According to LDA against the same mixture relaxed again, Ba3NiPd5 (space group P-3m1) (compare: mixture) has an E(compound) − E(competing-phase mixture) in DFT-LDA of 15 meV per atom. According to LDA against the same mixture relaxed again, MnCu2 (space group Pbcm) (compare: mixture) has an E(compound) − E(competing-phase mixture) in DFT-LDA of -35 meV per atom. According to LDA against the same mixture relaxed again, TaOs2 (space group I41/amd) (compare: mixture) has an E(compound) − E(competing-phase mixture) in DFT-LDA of 9 meV per atom. According to LDA against the same mixture relaxed again, FeB2 (space group Pmmn) (compare: mixture) has an E(compound) − E(competing-phase mixture) in DFT-LDA of -48 meV per atom.